DFT results

crystal & symmetry & case & functional & remark & result \\
\hline
freestanding (-101)-oriented monoclinic HfO2 (P21/c) thin film with a thickness of 8 cation layers & - & with 3 × (O added as a peroxide) on each face per 35 Å² cell & r2SCAN+rVV10 & not checked against measurements; the k-mesh can miss a band edge & electron affinity (from the bulk band edge, mean of both faces) 3.90 eV \\
Si–H bond cleavage in Si(OH)F2-H by HF in aqueous solution & - & 3 further explicit waters, etchant at 1 mol/L, associative path & ωB97M-V/SMD//B3LYP-D4 & this method missed its lab check & gas-phase electronic part of the Gibbs energy barrier at 25 °C 76.9 kJ/mol; continuum solvation part of the Gibbs energy barrier at 25 °C -59.2 kJ/mol; zero-point part of the Gibbs energy barrier at 25 °C 1.3 kJ/mol; thermal enthalpy part of the Gibbs energy barrier at 25 °C 0.5 kJ/mol; entropic (-TΔS) part of the Gibbs energy barrier at 25 °C 44.2 kJ/mol \\
Cl on O's site in amorphous In-Ga-Zn oxide (In:Ga:Zn = 1:3:2) & - & at an O site originally bonded to Ga at 1.79 Å, Zn at 1.94 Å, Zn at 2.10 Å, In at 2.41 Å, Fermi level at the conduction band minimum, against ½Cl2 and ½O2 & HSE06 (relaxed in HSE06) & a learned potential made the glass; not checked against measurements; one site in one model; the ion has left its site, so it's more like an interstitial near a neutral vacancy & formation energy (charge -1) 1.98 eV \\
isolated neutral Li–Cr atom pair & - & lowest electronic state found, relative to the separate atoms & scalar-relativistic ωB97M-V & not checked against measurements & interaction energy (0.7 Å apart) 67.97 eV; interaction energy (0.8 Å apart) 42.04 eV; interaction energy (0.9 Å apart) 26.18 eV; interaction energy (1 Å apart) 16.77 eV; interaction energy (1.1 Å apart) 11.30 eV; interaction energy (1.2 Å apart) 8.129 eV \\
reaction CH3C(O)OOH + SiH2(OH)(PH2) → CH3COOH + SiH2(OH)(OPH2) in aqueous solution & - & undissociated molecules at 1 mol/L in pure water, no explicit solvent & LC-ωPBE-D3(BJ)/SMD//B3LYP-D4 & checked against only a few measurements & Gibbs energy of reaction at 25 °C -394.1 kJ/mol \\
HI adsorbed on Mo(110) with an O precoverage of 10.7 nm⁻² & - & 1.12 nm² cell & r2SCAN+rVV10//rev-vdW-DF2 & the same calculation in rev-vdW-DF2 missed its lab check on clean surfaces; an adsorbed state may be short-lived; the layer has a lower arrangement that the search missed & change in adsorption energy from the clean surface (positive if weaker) 0.09 eV \\
strained Si0.5Ge0.5(001)-(2×1):H, lattice-matched in plane to Si (strain −2.0%) & - & reaction SiH4(g) + H* → SiH3* + H2(g) (exchange with a surface group; the molecule's Si atom gives one of its own H atoms to the leaving group, and takes the surface's) at a surface Si atom, 2.36 nm² cell & ωB97M-V//r2SCAN+rVV10 & not checked against measurements; one random arrangement of the alloy & activation barrier (from the adsorbed state) 2.55 eV; transition-state energy (relative to the separated reactants) 2.28 eV; reverse barrier (from the adsorbed products) 2.43 eV; overall barrier (largest rise from any state to a later one, desorption included) 2.55 eV \\
Zr(NEtMe)4 adsorbed on bare AlN(10-10) & - & coverage 0.59 per nm², intact & ωB97M-V//r2SCAN+rVV10 & not checked against measurements; partly dissociated, with a bond stretched by over 18% & adsorption energy (negative if bound) -6.27 eV \\
antipolar orthorhombic (Pbca) Hf0.5Zr0.5O2 doped with 6.25 cat.% Al, charge-compensated by oxygen vacancies on 1.56% of the O sites & - & clamped to the polar phase's (001) plane at -2% biaxial strain, in its own lowest orientation, one quasi-random Hf15Zr15Al2O63 cell & DFT-PBEsol & not checked against measurements & energy relative to the polar Pca21 film -24.4 meV per formula unit \\
polar orthorhombic (Pca21) HfO2 with Al on 12.5% of the cation sites and compensating vacancies on 3.12% of the O sites & - & stress-free, one quasi-random Hf28Al4O62 cell, single domain, axis 1 the long one and 3 along the polarization as counted from fluorite & DFT-HSE06 & not checked against measurements; a more distorted form of the stress-free polar phase is lower; uncertain, as one strain is very soft & piezoelectric constant d33 -6.7 pm/V; piezoelectric constant d31 -11.4 pm/V; piezoelectric constant d32 2.2 pm/V; piezoelectric constant d15 -5.6 pm/V; piezoelectric constant d24 2.4 pm/V \\
association complex formed by IrF6 and SiH2Cl2 in the gas phase before they exchange ligands to yield IrClF5 and SiH2ClF & - & quartet & PW6B95-D3(BJ)//ωB97X-D3(BJ) & not checked against measurements; strong spin-orbit coupling is left out & enthalpy at 298 K relative to the separated reactants 25.1 kJ/mol \\
Al3Sc & #221 & suspended (100)-oriented film, 1.02 nm in thickness,, 5 atomic layers, both faces Al-terminated, with 6 N atoms/nm² adsorbed in an ordered layer on the top face, 300 K, current along [010] & PBEsol on rescaled r2SCAN geometries & not checked against measurements & ballistic conductance per width 5.88 G₀/nm; ballistic conductance per cross-sectional area 0.448 ×10¹⁵ S/m²; ratio to the bulk's ballistic conductance per area 0.766; ratio to the bulk's conductivity (at the same constant relaxation time) 0.574; ratio to the clean film's ballistic conductance (along the same crystal direction) 0.852 \\
zincblende SiC & - & W diffusing interstitially, path: the lowest for long-range travel, charge +1 & DFT-HSE06 & not checked against measurements & migration barrier 1.52 eV; migration volume (positive if pressure raises the barrier) -2.8 Å³; slope of the migration barrier with tensile biaxial strain in the (001) plane (minimum over orientations) 35 meV/%; slope of the migration barrier with tensile biaxial strain in the (001) plane (maximum over orientations) 92 meV/%; slope of the migration barrier with tensile strain under uniaxial stress along [110] (minimum over orientations) -2 meV/%; slope of the migration barrier with tensile strain under uniaxial stress along [110] (maximum over orientations) 70 meV/% \\
gas-phase dissociative electron attachment e⁻ + Nb(NMe2)2 → Nb(NMe2) + NMe2⁻ & - & - & r2SCAN-D4//ωB97X-D3(BJ) & not checked against measurements & thermochemical threshold energy at 0 K 2.97 eV \\
amorphous Ga-Zn-O with Ga:Zn = 2:1 & - & Ga atom (bonded to 5 O; to 4 O without the defect; 2.21 Å from the defect) at an O vacancy holding one H (charge -1; as H on metal; the missing O was bonded to 2 Ga and 1 Zn; nearest metals Ga at 1.4 Å, Zn at 1.5 Å, Ga at 2.1 Å, Zn at 3.1 Å and Ga at 3.3 Å) & HSE06 on r2SCAN geometries & such values missed their lab check; a learned potential made the glass; metals trap two of the electrons, and in HSE06 such forms are almost never as stable as charge +1 & quadrupole coupling C_Q of ⁷¹Ga -17.1 MHz \\
reaction Ir(Me-amd)(CO)2* → Ir(Me-amd)(CO)* + CO* on Si-terminated IrSi(011) (axes b < a < c) & - & Me-amd: N,N'-dimethylacetamidinate & rev-vdW-DF2 & this method puts whole depositions too far uphill & reaction energy (each species adsorbed separately) -0.31 eV \\
clean (110) surface of tungsten & - & HfCl4 adsorbed on a full inhibitor layer of C6H6 (bound by C6H6 → C6H5* + ½ H2; 2.7 per nm²), 1.48 nm² cell & rev-vdW-DF2//r2SCAN+rVV10 & not checked against measurements & molecular adsorption energy (negative if bound) -0.52 eV \\
amorphous SiO2 with 4.1×10¹⁴ OH/cm² & - & reaction O-H* + HfI4 → O-HfI3* + HI, 1.45 nm² cell & r2SCAN+rVV10 & one patch of a glass that a learned potential made; the slab has a lower form & length of the new Hf-O bond in the product 1.91 Å \\
wurtzite GaN & #186 & Si-for-N substitution, net spin 1 μB at charge +2 and 2 μB at charge +1, in a metastable form at charge +2 & HISS & one charge is never the lowest (negative U); the same atoms are lower as another defect; such values missed their lab check & relaxation energy (charge +2, from the geometry of charge +1) 0.50 eV; Huang Rhys factor (charge +2, from the geometry of charge +1) 13; effective phonon energy (charge +2, along the +2/+1 configuration coordinate) 31 meV; relaxation energy (charge +1, from the geometry of charge +2) 0.63 eV; Huang Rhys factor (charge +1, from the geometry of charge +2) 15; effective phonon energy (charge +1, along the +2/+1 configuration coordinate) 38 meV \\
initially bare wurtzite ZnO(10-10) with 8.9 O/nm² each replaced by 2 F & - & removal of one surface atom as ZnF2(g), 1.34 nm² cell & rev-vdW-DF2//r2SCAN+rVV10 & not checked against measurements; an upper bound & removal energy (at the easiest site found, with any ligands taken from the surface) 3.07 eV \\
O_Cu defect 2.5 Å below the Cu(110) surface & - & O relaxes off the site & BEEF-vdW on rescaled rev-vdW-DF2 geometries & the same calculation in rev-vdW-DF2 missed its lab check on pure metals & substitution energy (O taken from gaseous H2O minus H2, Cu returned to solid Cu) 2.50 eV; segregation energy (from the like site 3.7 Å deep, negative if this site is favored) -0.04 eV \\
a-InGaZnO (In:Ga:Zn = 1:1:2) & - & defect-free, quenched sample 1 & r2SCAN ΔSCF & such values missed their lab check; a learned potential made the glass & change in the mean binding-energy difference O 1s less In 3d (relative to crystalline In2O3) 0.13 eV; change in the mean binding-energy difference O 1s less Ga 2p (relative to crystalline β-Ga2O3) -0.20 eV; change in the mean binding-energy difference O 1s less Zn 2p (relative to crystalline ZnO) -0.35 eV \\
RuSi & #221 & freestanding [100]-oriented nanowire, 0.81 nm in diameter,, 12 atoms per repeat, as Ru6Si6 & RPBE on rescaled r2SCAN geometries & functionals differ widely on its moments; its moments gain little, and may vanish with more k-points & density of states at the Fermi level 0.986 states/(eV atom) \\
the aqueous cleavage of the Hf-O bond of Hf(OH)3-OSi(OH)3 (a cluster model of a silicate of Hf) by water & - & 3 further explicit waters, in pure water, hydrolysis & ωB97M-V/SMD//B3LYP-D4 & this method missed its lab check; the change with temperature is unreliable; the metal has fewer neighbors than in many solids, so may react far more easily than its film; the metal may hold too few waters; ωB97M-V's barriers on metals are below measured ones; forms with a further bridge, which can be much lower, were left out & Gibbs energy barrier at 80 °C (largest rise from the reactants or any minimum reached first) 55.7 kJ/mol; log10 of the Eyring rate per bond in s⁻¹ (80 °C, in pure water) 4.6; Gibbs energy barrier at 160 °C (largest rise from the reactants or any minimum reached first) 57.7 kJ/mol; log10 of the Eyring rate per bond in s⁻¹ (160 °C, in pure water) 6.0 \\
TaCl5 + SiCl2 → Ta(SiCl3)Cl4 (insertion, gas phase) & - & - & r2SCAN-D4//ωB97X-D3(BJ) & the same calculation in ωB97M-V missed its lab check on transition metals' reaction enthalpies & reaction enthalpy at 298 K -117.7 kJ/mol \\
clean (0001) surface of ruthenium & - & tetrakis(ethylmethylamido)hafnium adsorbed on a full inhibitor layer of ethanol (bound by EtOH → C2H5O* + ½ H2; 5.7 per nm²), less one molecule per cell,, 1.57 nm² cell & optB88-vdW//r2SCAN+rVV10 & not checked against measurements & molecular adsorption energy (negative if bound) -0.98 eV \\
Al(acac)(CH3) adsorbed on Rh(111) & - & acac: acetylacetonate & rev-vdW-DF2 & - & shortest bond from adsorbate Al to surface Rh 2.60 Å; shortest bond from adsorbate C to surface Rh 2.17 Å; shortest bond from adsorbate O to surface Rh 2.14 Å; Al-C bond length within the adsorbate 1.96 Å; longest C-C bond length within the adsorbate 1.51 Å; longest Al-O bond length within the adsorbate 1.86 Å \\
TMIn precursor adsorbed on a bare (110)-oriented InP substrate & - & coverage 0.68 per nm², reacted: split into InC2H6 (on In and P) and CH3 (on P), 1 In-C bond opened & RPBE-D3//r2SCAN+rVV10 & the same calculation in r2SCAN+rVV10 missed its lab check; other products may be lower & reactive adsorption energy from the gas (negative if exothermic) -1.63 eV \\
ZrMoSi & Pnma & r2SCAN structure, axes b < a < c & PBEsol + Boltzmann transport with a constant relaxation time & the same calculation in r2SCAN missed its lab check on Hall coefficients for a constant mean free path; a component's sign depends on the scattering that is assumed & ordinary weak-field Hall coefficient at 295 K (negative if electron-like) (field along a) -1.10 ×10⁻¹⁰ m³/C; ordinary weak-field Hall coefficient at 295 K (negative if electron-like) (field along b) -6.25 ×10⁻¹⁰ m³/C; ordinary weak-field Hall coefficient at 295 K (negative if electron-like) (field along c) -1.35 ×10⁻¹⁰ m³/C; ordinary weak-field Hall coefficient at 295 K (negative if electron-like) (averaged over directions) -2.90 ×10⁻¹⁰ m³/C \\
initially unpassivated, dimerized germanium (100) in the buckled p(2×2) structure, after adsorbing 9.4 fluorine atoms per nm² & - & 1.28 nm² cell & RPBE//r2SCAN+rVV10 & a rebuilt layer, which a real surface needn't reach; r2SCAN+rVV10 missed its lab check on level shifts & shift of the vacuum level from the unmodified surface (against the potential deep in the slab) 2.30 eV \\
Os & #194 & freestanding [0001]-oriented nanowire, 0.64 nm in diameter,, 10 atoms per repeat & PBEsol on rescaled r2SCAN geometries & functionals differ widely on its moments & density of states at the Fermi level 1.07 states/(eV atom) \\
interstitial H near the interface of a-SiO2 on a-InGaZnO4 (interface model 2) & - & 4.0 Å into the amorphous SiO2 from interface 2, bonded to 1 O at charge +1, bonded to 1 Si at charge -1 & DFT-HSE06 & one site in one model; one charge is only metastable; its depth differs with its charge; this method missed its lab check & transition level above valence band of amorphous SiO2 (+1/-1) 5.03 eV; transition level below conduction band of amorphous SiO2 (+1/-1) 2.44 eV \\